DFT results

Q: What does DD-PBE0 on HSE06 geometries give for a Ca–N defect pair (Ca$_{Hf}$–N$_{O}$) in monoclinic hafnium dioxide (charge -2, spin 1/2, on the O site with 4 Hf at a mean 2.20 Å, about C1 symmetry, nucleus: O with 2 Hf at 1.96 to 2.04 Å and 1 Ca at 2.21 Å, 2.69 Å from the atom with the most spin)?
A: The Fermi contact hyperfine coupling a$_{iso}$ of ¹⁷O is -10.2 MHz, the anisotropic ¹⁷O hyperfine coupling constant b (A∥ = a + 2b) is -4.64 MHz, the C$_Q$(¹⁷O) is -0.97 MHz and the net unpaired spin inside the atomic Voronoi polyhedron is 0.026 electrons.